Calculated properties

[r2SCAN+rVV10 shifted to the HSE06 gap] Na2LiI3 (Immm): absorption threshold for vertical transitions at α = 1 μm⁻¹ = 4.91 eV, calculated blueshift of the absorption onset from the bandgap = 0.03 eV, absorption threshold for vertical transitions at α = 10 μm⁻¹ = 5.78 eV, direct optical absorption coefficient α at λ = 589 nm = 0.00 per μm, ideal solar cell efficiency η (thickness L = 0.5 μm, direct absorption) = 0.0 %
[r2SCAN+rVV10] SrCd2As2 (P-3m1, No. 164): effective mass of electrons = 0.09 m₀